Computed values

We ran RPBE//r2SCAN+rVV10 on the etch step (*Si)3Si• + COF2(g) → (*Si)3SiF + COF(g) (the dangling bond taking F from COF2) on Si(111) with one F bonded to every outermost Si atom (1.15 nm² slab cell) (remark: not checked against measurements) and found that its E_ads before reaction (negative = bound) is 0.09 eV, its reaction energy ΔE = E(separated products) − E(separated reactants) is -0.36 eV, its reaction energy with products still adsorbed, relative to the separated reactants is -0.24 eV and its desorption energy (E_des) of the gas-phase product is -0.12 eV.
When the etch step (*O)2SiF2 + HCl(g) → (*O)SiClF2 + *OH (HCl breaking the Si-O back bond; once the site has reacted with 1 HF) on F-terminated α-cristobalite SiO2(101) (4.9 F nm⁻²) (A_cell = 1.63 nm²) is calculated with r2SCAN+rVV10 (remark: not checked against measurements), the adsorption energy E_ads before reaction (negative = exothermic) is -0.22 eV, the energy of reaction (infinitely separated reactants to product) is 0.32 eV and the ΔE_rxn (separated reactants → product, best site found) is -0.02 eV.